Calculations on the etch step *SbH + HCl(g) → Cl (on 1 Ga) + *SbH-H (HCl splitting its H-Cl bond; once the site has reacted with 1 HCl) on uncovered GaSb (110) crystal face (simulation cell of 1.58 nm²) with r2SCAN+rVV10 yield a length of the new Sb-H bond in the product of 1.75 Å.